TiTa2Nb3 (P4/mmm), +3% uniaxial strain along [110], other dimensions held / DFT (r2SCAN) / lowest optical phonon at the zone centre (negative if imaginary): 46.11 cm⁻¹
monoclinic Fe$_9$Ge (No. 12) / PET-OMat-S (machine-learned potential) / lowest optical phonon at the zone centre (negative if imaginary): 128.9 cm⁻¹
monoclinic CsRbMg$_3$SiAs$_4$ (No. 3), +4.5% shear deformation between [010] and [100] / DFT (PBEsol) / lowest optical phonon at the zone centre (negative if imaginary): 41.23 cm⁻¹
Pb2Ge3C (Cm), at 4 GPa / DFT (r2SCAN) / lowest optical phonon at the zone centre (negative if imaginary): 38.19 cm⁻¹
rhombohedral Ga$_7$P$_6$As (No. 160) / DFT (PBEsol) / lowest optical phonon at the zone centre (negative if imaginary): 41.83 cm⁻¹
hexagonal LaAuZn (No. 187) / PET-OMat-S (machine-learned potential) / lowest optical phonon at the zone centre (negative if imaginary): 81.83 cm⁻¹
monoclinic SnFBr (No. 12), at 8 GPa / vdW-DF / lowest optical phonon at the zone centre (negative if imaginary): 61.67 cm⁻¹
tetragonal Sc$_4$Zr$_2$Al$_2$ON (No. 139), at the lattice parameters of Sc$_4$Zr$_2$In$_2$ON / DFT (PBEsol) / lowest optical phonon at the zone centre (negative if imaginary): 83.15 cm⁻¹
monoclinic TlAuI$_2$ (No. 12), [001] axis strained by +1%, remaining dimensions unchanged / DFT (r2SCAN) / lowest optical phonon at the zone centre (negative if imaginary): 26.51 cm⁻¹ / mean electronic relative permittivity: 5.002 / long-wavelength refractive index (mean over directions): 2.237
tetragonal VPd (No. 123) / vdW-DF3-opt1 / lowest optical phonon at the zone centre (negative if imaginary): 166.2 cm⁻¹
tetragonal Zr$_6$Ti$_4$AgPd (No. 139) / DFT (r2SCAN) / lowest optical phonon at the zone centre (negative if imaginary): 47.97 cm⁻¹
trigonal MnHgSeTe (No. 156) / DFT (PBEsol) (remark: not the ground state) / lowest optical phonon at the zone centre (negative if imaginary): 18.08 cm⁻¹
Sr2OIBr (Ima2), -1.5% equibiaxial strain in (100) / DFT (PBEsol) / lowest optical phonon at the zone centre (negative if imaginary): 46.79 cm⁻¹ / mean electronic relative permittivity: 3.841 / long-wavelength refractive index (mean over directions): 1.960
monoclinic Ru$_5$Ge (No. 10), ε_[010] = +2%, uniaxial / DFT (PBEsol) (remark: doubtful: it relaxed to a cell whose proportions differ from the given one's by over 8%) / lowest optical phonon at the zone centre (negative if imaginary): 59.50 cm⁻¹
monoclinic ScBrI$_2$ (No. 8) / HSE06+D3 / lowest optical phonon at the zone centre (negative if imaginary): 25.64 cm⁻¹
tetragonal Nb$_7$Au (No. 123), at 4 GPa / MACE-MPA-0 (machine-learned potential) / lowest optical phonon at the zone centre (negative if imaginary): 97.82 cm⁻¹